{"formula": "MnCoPt3Pd3", "sg": "P-4m2, No. 115", "xc": "PBE", "volume [Å³/atom]": 14.8}
{"formula": "Al4P2AsSb", "sg": "P-42m", "xc": "LDA", "lowest optical phonon at the zone centre (negative if imaginary) [cm⁻¹]": 87.05}